Calculated properties

Compound  Symmetry  System  Functional  Result
Sc2GaN3  C2/m  -1% uniaxial strain along [100]  PET-MAD-S 1.6 (machine-learned potential)  average volume per atom 10.7 A^3/atom
Ta2TiZrSi2  Amm2, #38  -  r2SCAN  maximum distance from Si to its first-shell neighbors 2.971 Å